Calculated properties

When a (110) thin film of Co₄Ni (around 8 Å thick, {210} surface in the parent cubic setting, substitutional Cu on the outermost Co sites) is calculated with GGA-PBEsol, the mean distance to the nearest neighbour is 2.381 Å, the height between the outermost atoms is 6.907 Å and the distance from a replaced site to the nearest atom of the rest of the film is 2.421 Å.
We ran HISS on a (001)-oriented surface of LiPoO₂Br (P2₁/m, no. 11) (d_slab = 7.2 Å) and found that its computed smallest direct gap is 3.400 eV.
We ran GGA-PBEsol on SnHg₃S₄ (I-42m, no. 121) and found that its formation energy is -0.2 eV per atom.
We ran r²SCAN-L on CoPd₈ (I4/mmm, no. 139) and found that its computed band gap is 0.0 eV.